First-principles data

Al6MoNb (P4/mmm), -4.5% uniaxial strain along [001] by SevenNet-0 (machine-learned potential) -> strain energy per atom 13.78 meV atom⁻¹, axial stress under uniaxial loading (tensile positive) -6.715 GPa
Nb5BaO8 (P4/m), +1.5% biaxial strain in the (001) plane by PET-OMAD-S (machine-learned potential) -> strain energy per atom 6.135 meV atom⁻¹, mean in-plane stress (negative in compression) 4.998 GPa
HgAg2SiSe3Te (Cm), +1.5% biaxial strain in the (010) plane, other dimensions held by DFT-r2SCAN -> strain energy per atom 3.992 meV atom⁻¹, mean in-plane stress (negative in compression) 1.555 GPa
COS (R3m), +1% biaxial strain in the (10-10) plane by r²SCAN+D3(BJ) -> strain energy per atom 0.239 meV atom⁻¹, mean in-plane stress (negative in compression) 0.180 GPa
Mn6B2Si (Immm), -2.4% biaxial strain in the (100) plane by MACE-MPA-0 (machine-learned potential) -> strain energy per atom 13.08 meV atom⁻¹, mean in-plane stress (negative in compression) -9.383 GPa
PdO2F (C222_1), -1.5% biaxial strain in the (010) plane by PET-OMAD-S (machine-learned potential) -> strain energy per atom 2.313 meV atom⁻¹, mean in-plane stress (negative in compression) -2.316 GPa
PtCsF6 (R-3m), -2% uniaxial strain along [1-100] by PET-MAD-S 1.6 (machine-learned potential) -> strain energy per atom 0.849 meV atom⁻¹, axial stress under uniaxial loading (tensile positive) -0.720 GPa
Ni9Pt2Co (P4/mmm), -1.6% uniaxial strain along [100] by EAM (force field) -> strain energy per atom 1.032 meV atom⁻¹, axial stress under uniaxial loading (tensile positive) -1.777 GPa
NiPtAg4Cu10 (Pm), +1.5% uniaxial strain along [001] by SevenNet-l3i5 (machine-learned potential) -> strain energy per atom 1.396 meV atom⁻¹, axial stress under uniaxial loading (tensile positive) 2.151 GPa
ordered InP0.8Sb0.2 (I-4m2), +0.75% uniaxial strain along [001] by DFT-PBEsol -> strain energy per atom 0.242 meV atom⁻¹, axial stress under uniaxial loading (tensile positive) 0.407 GPa
Al8Fe4La (I4/mmm), -2.25% biaxial strain in the (001) plane, other dimensions held by r²SCAN+rVV10 (remark: doubtful) -> strain energy per atom 14.53 meV atom⁻¹, mean in-plane stress (negative in compression) -7.161 GPa
C4Br4S3 (P-1), +0.75% biaxial strain in the (010) plane by r²SCAN+D3(BJ)-ATM -> strain energy per atom 0.110 meV atom⁻¹, mean in-plane stress (negative in compression) 0.113 GPa
BaAgN (C2/c), +2.4% uniaxial strain along [010], other dimensions held by PET-MAD-S 1.6 (machine-learned potential) -> strain energy per atom 3.368 meV atom⁻¹, axial stress under uniaxial loading (tensile positive) 1.981 GPa
SnCdO3 (R-3c), +2% biaxial strain in the (0001) plane, other dimensions held by SevenNet-0+D3(BJ) (machine-learned potential) -> strain energy per atom 13.24 meV atom⁻¹, mean in-plane stress (negative in compression) 8.071 GPa
InCd2SbO6 (R3), +2.25% uniaxial strain along [0001] by MACE-MPA-0 (machine-learned potential) -> strain energy per atom 2.583 meV atom⁻¹, axial stress under uniaxial loading (tensile positive) 2.834 GPa
WC-type NbN (P-6m2), +2.25% shear strain between [1-100] and [0001] by CHGNet 0.3.0 (machine-learned potential) -> strain energy per atom 1.124 meV atom⁻¹, stress in shear 1.517 GPa
Ta7Co6 (R-3m), +3% uniaxial strain along [0001] by EAM (force field) -> strain energy per atom 7.399 meV atom⁻¹, axial stress under uniaxial loading (tensile positive) 5.301 GPa
MoWRuO8 (Cm), +0.75% biaxial strain in the (100) plane by MACE-MPA-0 (machine-learned potential) -> strain energy per atom 1.817 meV atom⁻¹, mean in-plane stress (negative in compression) 2.702 GPa
ordered K0.5Na0.5CuTe0.5Se0.5 (P-3m1), +5.4% shear strain between [11-20] and [1-100] by DFT-r2SCAN -> strain energy per atom 7.188 meV atom⁻¹, stress in shear 1.751 GPa
CdHg2S2Se (R3m), -1.5% biaxial strain in the (0001) plane by PET-OMAD-S (machine-learned potential) -> strain energy per atom 3.223 meV atom⁻¹, mean in-plane stress (negative in compression) -1.317 GPa
Al4Fe5Cr (P4/mmm), +2.25% uniaxial strain along [001] by MACE-MPA-0 (machine-learned potential) -> strain energy per atom 2.138 meV atom⁻¹, axial stress under uniaxial loading (tensile positive) 2.415 GPa
ordered Ga0.875Al0.125Te0.125Se0.875 (P3m1), -0.5% uniaxial strain along [1-100] by rev-vdW-DF2 -> strain energy per atom 0.186 meV atom⁻¹, axial stress under uniaxial loading (tensile positive) -0.403 GPa
Y4HfZr3O14 (R-3m), +3% biaxial strain in the (0001) plane, other dimensions held by PET-OMat-S (machine-learned potential) -> strain energy per atom 26.08 meV atom⁻¹, mean in-plane stress (negative in compression) 9.750 GPa
ordered Sr0.5Ca0.5AgAs0.5P0.5 (P-3m1), +3% biaxial strain in the (0001) plane, other dimensions held by DFT-PBEsol -> strain energy per atom 23.22 meV atom⁻¹, mean in-plane stress (negative in compression) 5.249 GPa
CuAg8 (C2/m), +4.5% biaxial strain in the (100) plane, other dimensions held by PET-OMat-S (machine-learned potential) -> strain energy per atom 36.82 meV atom⁻¹, mean in-plane stress (negative in compression) 6.701 GPa
WYF6 (Fm-3m), +1% biaxial strain in the (001) plane by CHGNet 0.3.0 (machine-learned potential) -> strain energy per atom 2.879 meV atom⁻¹, mean in-plane stress (negative in compression) 2.170 GPa
Co7Al (Fm-3m), +0.8% biaxial strain in the (001) plane by SevenNet-l3i5 (machine-learned potential) -> strain energy per atom 0.513 meV atom⁻¹, mean in-plane stress (negative in compression) 0.904 GPa
HfZr2N (Immm), +0.75% biaxial strain in the (001) plane by PET-OMat-S (machine-learned potential) -> strain energy per atom 1.964 meV atom⁻¹, mean in-plane stress (negative in compression) 2.272 GPa
TiRb2BrCl5 (I4mm), +1.5% uniaxial strain along [110] by DFT-PBEsol -> strain energy per atom 0.253 meV atom⁻¹, axial stress under uniaxial loading (tensile positive) 0.201 GPa
FeRuP2 (P2_1/m), +1% biaxial strain in the (001) plane, other dimensions held by DFT-PBEsol (remark: doubtful) -> strain energy per atom 3.719 meV atom⁻¹
SnPbLi2S2Se2 (P2), +0.75% biaxial strain in the (001) plane by DFT-PBEsol -> strain energy per atom 0.385 meV atom⁻¹, mean in-plane stress (negative in compression) 0.427 GPa
CrSb2 (Pnn2), +2% uniaxial strain along [100], other dimensions held by PET-OMat-S (machine-learned potential) -> strain energy per atom 2.784 meV atom⁻¹, axial stress under uniaxial loading (tensile positive) 1.864 GPa